Calculated properties

| compound | symmetry | case | theory | remark | isotropic ¹¹⁹Sn hyperfine coupling constant A_iso [MHz] | anisotropic ¹¹⁹Sn hyperfine coupling constant b (A∥ = a + 2b) [MHz] |
|---|---|---|---|---|---|---|
| rutile SnO2 | P42/mnm | N on O's site next to N on O's site, charge +2, spin 1, about C1 symmetry, nucleus: Sn with 5 O at 2.01 to 2.08 Å and 1 N at 2.24 Å, 2.93 Å from the atom with the most spin | r²SCAN on HSE06 geometries | the isotropic part lacks core polarization | -517 | -25.4 |